When an isolated slab with 6 metal-atom layers built from bulk P21/c HfO2 in the (-111) orientation (unpassivated, 44 Å² cell containing 1 Mg_Hf and 1 oxygen vacancy, dopants in the second cation layer from the surface) is calculated with LDA on r2SCAN+rVV10 geometries (remark: not checked against measurements), the solution energy (taking up rock-salt MgO and giving off monoclinic HfO2) is 1.881 eV per Mg and the change in vacuum-level offset upon doping (face nearer the dopants minus far face) is 0.16 eV.